DFT results

thortveitite-type In2Ge2O7 (C2/m), +4.5% shear strain between [001] and [010]; DFT-PBEsol; hole mass (harmonic mean over directions) 1.177 m_e; energy relative to the unstrained cell 5.117 meV/atom; shear stress 2.783 GPa
Hf6C (P-31m); DFT-PBEsol; volume 19.6 Å³ per atom
BiInCl6 (R-3); vdW-DF-cx; calculated band gap 2.60 eV
Fe2ClI5 (Amm2); DFT-HSE06; largest spin moment on one atom 3.727 μB
GaAl4B3As8 (Cm); HSE06@PBE; calculated band gap 1.22 eV
InSc3N4 (Imm2), on the lattice of GaSc3N4; DFT-PBEsol; mean electron mass 0.57 electron masses
CrP2Se6 (R3), -1.5% equibiaxial strain in (0001); rev-vdW-DF2; density of states within about 0.2 eV of the Fermi level 0.483 states/eV per atom; spin polarisation near the Fermi level 83.03 %; largest spin moment on one atom 2.492 μB; energy relative to the unstrained cell 2.818 meV/atom; mean in-plane stress, positive in tension -1.268 GPa
Zr3Pt2Ni (P21/m); DFT-PBEsol; density of states within about 0.4 eV of the Fermi level 0.752 states/eV per atom